Calculated properties

r²SCAN gives Al$_2$Y$_6$N in #225 a formation energy of -0.62 eV/atom.
r²SCAN predicts that V$_2$O$_5$P in #141 has a formation energy of -2.54 eV/atom.
r²SCAN gives K2Ba4Sn7Sb2O24 in C2/m a formation energy of -2.10 eV/atom.
r²SCAN predicts that CuAu-type copper gallium sulfide has a formation energy of -0.70 eV/atom.
r²SCAN+U predicts that Cr$_3$BO$_6$ in #62 has a formation energy of -2.44 eV/atom.
r²SCAN gives BiSn$_4$ in #166 a formation energy of 0.12 eV/atom.
r²SCAN gives cesium lithium molybdate (CsLiMoO$_4$) in #216 a formation energy of -2.32 eV/atom.
r²SCAN predicts that GaInF$_6$ in #201 has a formation energy of -2.85 eV/atom.
r²SCAN+rVV10 gives lead selenide (PbSe) in #141 a formation energy of -0.64 eV/atom. Experimentally, PbSe (Fm-3m) has a formation enthalpy of -102.9 kJ/mol (298 K).
r²SCAN predicts that Mo$_3$TiN$_4$ in #186 has a formation energy of -0.81 eV/atom.
r²SCAN predicts that rutile-type cobalt dioxide has a formation energy of -1.12 eV/atom.
r²SCAN+U gives Rh$_2$CoNaO$_5$ in #63 a formation energy of -1.21 eV/atom.